Simulation summary

Crystal  Symmetry  Case  Method  Remark  Result
SnMgSb2(101) surface  I-42d  terminated by half a plane of Sb, with Mg, Sb and Sn beneath, from the bulk band edges  r2SCAN+rVV10  -  valence band maximum below the vacuum level 4.51 eV
HfZrO4  P21  H on O's site, site 2a at 0.43 0.14 0.37  DD-RSH-CAM  further charges may be stable  ZPL position for hole capture by a center of charge 0 5.62 eV; relaxation energy for hole capture in charge state 0 1.02 eV; ⟨ħω⟩ (h⁺ capture, initial q = 0) 67 meV; lower limit on the Huang–Rhys factor for hole capture by a center of charge 0 15.3; classical hole capture barrier (q = 0) 5.17 eV; luminescence band maximum for radiative capture of a hole by the defect with charge 0 4.60 eV
Sr3La(CN2)2F5  Cm  F migration by the vacancy mechanism, charge: -1, path: the easiest that leads in all three directions  r2SCAN on a learned potential's paths  -  activation energy for migration in all three dimensions 2.32 eV
ZnCaO2  Pna2_1  zinc self-interstitial (Zn_i), at the allowed chemical potentials that minimize its formation energy  r2SCAN with HSE06 band edges  -  E_f(q = +2, EF = E_VBM) -2.95 eV; E_f(q = 0, EF = E_VBM) 3.11 eV